DFT results

| Compound | Symmetry | System | Theory | Remark | Result |
|---|---|---|---|---|---|
| 2H-moly disulfide | P6$_{3}$/mmc | point defect Ir$_{\mathrm{Mo}}$ | HSE06 | spin-orbit coupling matters here, and is left out; less sure for a partly filled d or f shell | donor ionization energy (0/+) 0.89 eV; E$_{CBM}$ - E(-/0) 0.53 eV |
| oxygen interstitial in a-In$_{2}$O$_{3}$ | - | site whose q = 0 relaxed structure is a peroxide, In–O distances 2.21 and 2.42 Å to one O and 2.25, 2.32 and 2.56 Å to its partner | HSE06 | a learned potential made the glass; not checked against measurements, and a related check on crystals missed; the RPA puts such levels lower in energy; one site in one model | E$_{CBM}$ - E(2-/0) 0.84 eV |
| interstitial H in amorphous In-Sn-Zn oxide (In:Sn:Zn = 4:1:1) | - | 150-atom sample no. 1 | HSE06 (relaxed in HSE06) | a learned potential made the glass; not checked against measurements; the RPA puts such levels lower in energy | +1/-1 charge-state transition level measured downward from the CBM (each charge at its preferred site, non-hydride configurations excluded at -1) -1.17 eV; depth of the thermodynamic transition level ε(+1/-1) below the CBM, using the most stable site for each charge -0.80 eV |
| quartz-type germanium(IV) oxide | - | point defect In$_{\mathrm{Ge}}$ | HSE06 | not converged with the cell's size; the host's gap may be too narrow; not checked against measurements | E$_{CBM}$ - E(-/3+) 3.89 eV |
| ScAl7N8 | Cm | interstitial W, an ordered alloy | DD-RSH-CAM | a lower state may be missing; spin-orbit coupling matters here, and is left out; less sure for a partly filled d or f shell; this method missed its lab check | donor ionization energy (0/+) 1.36 eV; E(2-/0) - E$_{VBM}$ 5.38 eV; E$_{CBM}$ - E(2-/0) 0.63 eV |
| N on O's site in amorphous In-Ga oxide (In:Ga = 1:5) | - | at an O site originally bonded to Ga at 1.84 Å, Ga at 1.91 Å, Ga at 1.95 Å | HSE06 | a learned potential made the glass; not checked against measurements, and a related check on crystals missed; a single hole may be bound too weakly; one site in one model | donor ionization energy (0/+) 1.35 eV; E$_{CBM}$ - E(-/0) 1.31 eV; E(0/+) - E$_{VBM}$ 1.72 eV; acceptor ionization energy (-/0) 1.76 eV |
| F dopant at the O site of amorphous Ga-Zn-O with cation ratio Ga:Zn = 1:2 | - | at an O position whose bonds measured 1.86 and 1.88 Å to Ga and 1.96 Å to Zn before the defect was introduced | HSE06 (relaxed in HSE06) | a learned potential made the glass; not checked against measurements; one site in one model; one of its charges may have a lower form | E$_{CBM}$ - E(-/+) -0.40 eV |
| self-trapped holes (a peroxide at charge +2) in amorphous In-Zn oxide (In:Zn = 5:1) | - | on atoms within a few Å of an O site at the top of the valence band, originally bonded to Zn at 1.94 Å, In at 2.08 Å, In at 2.11 Å, Zn at 2.18 Å | HSE06 | a learned potential made the glass; not checked against measurements, and a related check on crystals missed; one site in one model | E$_{CBM}$ - E(0/2+) 0.36 eV; E(0/2+) - E$_{VBM}$ 1.58 eV |
| an O vacancy in amorphous In-Al oxide (In:Al = 2:1) | - | mean over sites | HISS | a learned potential made the glass; not checked against measurements; leaves out sites that trap nothing, so probably too deep for the whole film; some of its traps are shallow in r2SCAN, and may ionise in a larger cell | E$_{CBM}$ - E(0/2+) 0.04 eV; E$_{CBM}$ − ε(+2/0), with any energy-lowering hop made in each charge state -0.03 eV; E$_{c}$ − E$_{t}$(+2/0), both charges kept at one site 0.40 eV |
| O interstitial in low-density amorphous InGaZnO$_{4}$ (5.53 g/cm³) | - | site whose q = 0 relaxed structure is a peroxide, In–O distances 2.29 and 2.29 Å to one O and 2.12, 2.22 and 2.31 Å to its partner | HSE06 | a learned potential made the glass; not checked against measurements, and a related check on crystals missed; a single hole may be bound too weakly; one site in one model; a lower form exists | E$_{CBM}$ - E(2-/-) 1.42 eV; E(2-/-) - E$_{VBM}$ 0.96 eV |
| monoclinic ZrO2 | P21/c | Ta on Zr's site | DD-RSH-CAM | spin-orbit coupling matters here, and is left out; less sure for a partly filled d or f shell; a lower state may be missing; this method missed its lab check | E$_{CBM}$ - E(-/0) 0.37 eV |
| Ru on B's site in free-standing monolayer h-BN | - | - | dielectric-dependent range-separated hybrid r2SCAN | the conduction band edge is a weakly bound state; such values missed their lab check | donor ionization energy (0/+) 6.04 eV; E$_{CBM}$ - E(-/0) 2.46 eV |